Calculated properties

compound; space group; system; method; result
Ca4PbTe5; I4/mmm; -; DFT-HSE06; computed VBM–CBM gap 1.7 eV
Cs2RbScF6; Fm-3m; -; DFT-HSE06; "calculated density 4.015 g/cm3; avg. NN distance r_NN 2.357 Å; a-axis length 9.451 Å; average bond length from Cs to its 6 closest atoms 3.359 Å; average bond length from Rb to its 6 closest atoms 2.704 Å"
ordered In0.25Al0.75As; P-4m2; neutral aluminum vacancy (VAl) (site 1 of 3), 32-atom cell; DFT-r2SCAN; "mean radial shift ⟨Δr⟩ of the defect's first neighbours (negative if inward) -0.355 Å; maximum host-atom displacement Δr_max 1.182 Å"
SrLa5Au6 (100); Cmmm; 7.9 Å film; HISS; computed VBM–CBM gap 0.0 eV
Sc3Pd12In; P4/mmm; substitutional zinc on the palladium site (ZnPd) (site 4 of 5), 8.33% Zn; DFT-PBEsol; electronic density of states near the Fermi level (within about 0.4 eV) 0.423 states/eV per atom
Sr2Rh3Pt; R-3m; neutral Rh-on-Pt antisite, 24-atom cell, from the pure elements; PET-OMAD-S (machine-learned potential); E_f 1.1 eV
Ca2Pd2Ag; Immm; -; OFR2; electronic density of states near the Fermi level (within about 0.2 eV) 0.324 states/eV per atom
La2AuP2O; C2/m; -; r²SCAN+D3(BJ); formation energy -2.0 eV per atom